Computed values

formula & symmetry & case & experiment & functional & remark & result \\
\hline
Ca2LaAlN & P4/mmm & neutral La-on-Al antisite, 30-atom cell & - & r²SCAN & - & N(E) within ~0.4 eV of E$_{F}$ 0.592 states/eV per atom \\
tetragonal YZrZn$_{2}$ & #123 & (110) facet, 9.6 Å film & - & GGA-PBEsol & - & work function φ 3.59 eV \\
rhombohedral In$_{2}$ZrBr$_{6}$ & #148 & - & - & rev-vdW-DF2 & - & Voigt–Reuss–Hill shear modulus 3.09 GPa; VRH Young's modulus 8.66 GPa; stiffness matrix element C11 20.60 GPa; stiffness matrix element C12 12.73 GPa; stiffness matrix element C13 11.01 GPa; stiffness matrix element C33 22.60 GPa \\
tetragonal Sc$_{2}$CoSi$_{2}$ & #127 & (100) facet, 9.1 Å film & - & r²SCAN & - & mean nearest-neighbour distance 2.437 Å; z$_{max}$ − z$_{min}$ of the slab's atomic positions 8.127 Å; minimum atomic pair distance r$_{min}$ 2.208 Å \\
CoAgCu & C2/m & (100) surface, 11.9 Å film & - & r²SCAN & - & mean nearest-neighbour distance 2.488 Å; z$_{max}$ − z$_{min}$ of the slab's atomic positions 10.80 Å; minimum atomic pair distance r$_{min}$ 2.346 Å \\
monoclinic La$_{4}$Pd$_{2}$Sn$_{5}$ & #12 & (110) facet, 4.3 Å film & - & HSE & - & calculated VBM–CBM gap 0.00 eV \\
YAsSe & Pnma & (010) surface, 7.7 Å film & - & HSE12s & - & E$_{vac}$ − E$_{VBM}$ 5.32 eV \\
orthorhombic SrAuSn$_{2}$ & #63 & (001) facet, 9.3 Å film & - & PET-MAD-S 1.6 (machine-learned potential) & - & γ$_{surf}$ 0.58 J m⁻² \\
monoclinic V$_{2}$O$_{5}$ (divanadium pentoxide) & #12 & 2D sheet, 1 layer & V2O5 (Pmmn): electron affinity = 6.46 eV & rVV10 & - & conduction band minimum below the vacuum level 6.87 eV \\
rhombohedral Mg$_{2}$Ti$_{3}$AlS$_{8}$ & #166 & point defect Ag$_\text{Mg}$, 1 in 4 & - & vdW-DF-cx & doubtful: it includes the strain energy of another functional's geometry & substitution energy 1.97 eV \\
rhombohedral ordered CdSi$_{0.5}$Ge$_{0.5}$O$_{3}$ & #146 & - & - & mTASK & - & effective mass of electrons 0.29 m₀ \\
monoclinic ordered Ta$_{0.5}$Nb$_{0.5}$As$_{0.125}$P$_{0.875}$ & #8 & point defect Ta$_\text{Nb}^{0}$ (site 3 of 4), 32-atom cell, from the pure elements & - & PET-OMAD-S (machine-learned potential) & - & E$_{f}$ 0.14 eV \\
orthorhombic PbFe$_{2}$SnO$_{6}$ & #31 & (110) facet, 8.9 Å film & - & GGA-PBEsol & not the ground state & mean nearest-neighbour distance 1.921 Å; z$_{max}$ − z$_{min}$ of the slab's atomic positions 9.883 Å; minimum atomic pair distance r$_{min}$ 1.745 Å \\
Ga4TeSeS2 & Pm & - & - & evGW0@PBEsol & - & calculated minimum vertical band gap 2.130 eV \\
Sn2GeTe2Se2 & C2/m & - & - & HISS+SOC & - & calculated VBM–CBM gap 0.00 eV \\
tetragonal Cu$_{2}$CdSiSe$_{4}$ & #121 & point defect N$_\text{Se}$, 1 in 16 & - & r²SCAN & - & substitution energy 1.48 eV \\
CaHfO3 & R-3 & (10-11) surface, 9.1 Å film & - & HSE & - & conduction band minimum below the vacuum level 1.25 eV \\
rhombohedral CsLi$_{2}$BiBr$_{6}$ & #148 & - & - & GGA-PBEsol & - & stiffness matrix element C13 6.18 GPa; stiffness matrix element C33 19.92 GPa; stiffness matrix element C44 4.11 GPa; VRH Poisson's ratio 0.286; longitudinal sound speed in the polycrystalline material 2.311 km/s; transverse wave speed c$_{T}$ in a polycrystalline solid 1.266 km/s \\
tetragonal CdAl$_{2}$Te$_{4}$ & #111 & point defect Mg$_\text{Al}$, 1 in 8 & - & HSE & - & substitution energy 0.37 eV \\
tetragonal YTi$_{2}$Rh$_{2}$ & #139 & point defect V$_\text{Ti}^{0}$, 25-atom cell, from the pure elements & - & GGA-PBEsol & - & E$_{f}$ 2.63 eV \\
monoclinic ordered In$_{0.6}$Al$_{0.4}$P & #12 & point defect Cd$_\text{Al}$, 1 in 6 & - & r2SCAN+rVV10 & - & substitution energy 0.98 eV \\
cubic MnGa$_{12}$ & #204 & (001) facet, 11.2 Å film & - & MACE-MPA-0 (machine-learned potential) & - & γ$_{surf}$ 0.53 J m⁻² \\
monoclinic Na$_{2}$AgTl$_{3}$S$_{6}$ & #12 & - & - & PET-MAD-S 1.6 (machine-learned potential) & - & highest zone-center phonon frequency of the computed cell 265.9 cm^-1 \\
orthorhombic ordered AlP$_{0.6}$Sb$_{0.4}$ & #44 & - & - & AK13 & - & harmonic average of the effective mass of holes over crystal directions 0.368 m₀ \\